DFT results

BaSrCaMg (space group Pmm2, No. 25), superlattice, 3/3 stacking
functional: DFT-PBEsol
volume: 42.6 Å³ per atom

ordered GaAs0.5P0.5 (space group Pmc21, No. 26), superlattice, 1/1 stacking
functional: DFT-PBEsol
volume: 21.3 Å³ per atom

PdPtNi2Ge2 (space group P4mm, No. 99), superlattice, 1/1 stacking
functional: DFT (r2SCAN)
volume: 13.5 Å³ per atom

Pt2B (space group P4/mmm)
functional: DFT-PBEsol
volume: 12.8 Å³ per atom

Hf2Ti2PdCu (space group Cmmm, No. 65), superlattice, 1/1 stacking
functional: DFT (r2SCAN)
volume: 17.4 Å³ per atom

MgLa2N2 (space group I4/mmm, No. 139)
functional: DFT-PBEsol
volume: 18.9 Å³ per atom

Hf2Fe2Ir2AlGa (space group P-4m2, No. 115), superlattice, 1/1 stacking
functional: DFT (r2SCAN)
volume: 14.5 Å³ per atom

BaSrMgZnN (space group Pmmm), 1 + 1 superlattice
functional: PET-MAD-S 1.6 (machine-learned potential)
volume: 25.9 Å³ per atom